Calculated properties

compound; symmetry; method; enthalpy of formation [eV per atom]
Ir2WMg; P4/mmm; r²SCAN; -0.38
Al2NiGd; Cmcm; r²SCAN; -0.64
Mo2W5Ta5; C2/m; r²SCAN; -0.12
ordered Cd0.25Zn0.75O; P3m1; r²SCAN; -1.48
NiSi3P4; I-42m; r²SCAN+rVV10; -0.30
InHf2C MAX phase; -; r²SCAN; -0.83
TiMgLi2O4; C2; HSE; -2.74
MgCuAs; F-43m; r²SCAN; -0.40
VTi4N4; I4/m; r²SCAN; -1.72
Ca2Pd2Sn; C2/c; r²SCAN; -0.82
Bi2FeO6; P21/m; r²SCAN; -1.13
In3ZnSc4; Im-3m; r²SCAN; -0.48
V4CrFe3O16; P2/m; r²SCAN+U; -2.14
AlHg2AgTe4; I-42m; r²SCAN+rVV10; -0.28
PbSb2O6-type CaSb2O6; P-31m; r²SCAN; -2.06
Ag3AsSe4; Pmn21; r²SCAN+rVV10; -0.09
Mg2Dy5; I4/mmm; GGA-PBEsol; -0.03
Al7C3N3; P63mc; r²SCAN; -0.76
TiNi4GeO8; Immm; r²SCAN+U; -1.76
Ba2InSbSe5; Cmc21; HSE; -1.32
Sc4Ir3; R-3m; r²SCAN+D4; -1.00
Au3PbO6; C2/m; r²SCAN; -0.40
Ba2HoNbO6; Fm-3m; r²SCAN0; -3.45
Be13Mg; Fm-3c; r²SCAN; 0.00